Computed values

DFT-LDA predicts that Ba1 Fe2 O6 Zr1 (space group R3, No. 146) has a computed E_g (direct) of 0.844 eV.

DFT (PBE) gives Al2 N1 P1 (space group P-4m2, No. 115) a ΔE_f of -0.73 eV per atom.

DFT (PBEsol) gives Cd6 S5 Se1 (space group Cm, No. 8) ((001) in-plane biaxial strain of +3%) a strain energy of 8.875 meV per atom and an average in-plane stress (tensile positive) of 1.952 GPa.

revTPSS predicts that Ag1 Co1 Si2 (space group Pmn21, No. 31) has a density of states N(E) averaged over approximately E_F ± 0.2 eV of 0.435 states/eV per atom.